Task: estimate the r²SCAN result for B on P's site in zinc-blende InP in F-43m (neutral, 2 unpaired electrons) (remark: rough, as its electronic state depends on the k-points).
Answer: d(B–In) to the closest In atom 2.28 Å and distance from B to each of its 2nd to 4th closest In neighbours 2.37 Å